First-principles data

BaMgAu2Ga2 [P-3m1]; MACE-MPA-0 (machine-learned potential); formation enthalpy -0.59 eV per atom
In₂SiGeO₇ [P2₁]; MACE-MPA-0+D3(BJ) (machine-learned potential); formation enthalpy -2.15 eV per atom